Computed values

Q: What does DFT (LDA) give for Sc4PS3 (space group Pm-3m)?
A: The ΔHf is -2.15 eV atom⁻¹.

Task: estimate the SevenNet-0 (machine-learned potential) result for Nb2Mo3 (space group I4/mmm).
Answer: compression modulus 226 GPa

Q: What does DFT (r2SCAN) give for CdPb4Te5 (space group I4/mmm, tetragonal) (remark: without LO-TO splitting)?
A: The ω_max(Γ) is 127 1/cm.

Task: estimate the DFT (r2SCAN) result for NbRuAs (space group F-43m, cubic).
Answer: ΔHf -0.61 eV atom⁻¹

Task: estimate the DFT (r2SCAN) result for Pb2HgSnSe4 (space group R-3m, rhombohedral) (remark: doubtful: the gap is so narrow that the bands may be inverted).
Answer: conduction-band effective mass 0.19 m0

Task: estimate the DFT (r2SCAN) result for SrMg2S3 (space group P-3m1, trigonal).
Answer: conduction-band effective mass 0.48 m0

Q: What does DFT (r2SCAN) give for ordered Ga0.5Al0.5N (space group P-4m2, tetragonal) (at 5 GPa)?
A: The lattice parameter along the a axis is 3.116 Å, the unit cell dimension c is 8.783 Å, the ρ_calc is 4.857 g/cc, the average nearest-neighbor distance is 1.898 Å, the d_min(N–first shell) is 1.878 Å and the distance from N to its farthest first-shell neighbor is 1.934 Å.

Q: What does AM05 give for Nb6CN5 (space group R32, rhombohedral)?
A: The density of electronic states g(E) within roughly 0.4 eV on either side of the Fermi level is 0.333 states/eV per atom.